{"formula": "methylated amorphous SiO2 with 2.8 Si-CH3/nm² and 1.4 OH/nm² (model of SiOCH)", "case": "reaction EtOH → OEt* + H* (by O-H scission, opening one of the surface's Si-O bonds; EtOH = ethanol), in-plane cell area 1.45 nm², pressure of the gas 10 Pa", "xc": "transition-state theory on optB88-vdW//r2SCAN+rVV10", "remark": "r2SCAN+rVV10 missed its lab check on sticking probabilities; one patch of a glass that a learned potential made; the slab may have a lower form", "activation energy for reaction out of the adsorbed state from the Arrhenius equation at 250 °C [eV]": 0.87, "decadic logarithm of the rate coefficient in s⁻¹ for reaction out of the adsorbed state at 250 °C": 3.2, "log10 of the backward rate constant (s⁻¹) at 250 °C": 4.5, "log10 of the one-way (forward) rate per site in s⁻¹ at 250 °C, with no reverse reaction": -1.5}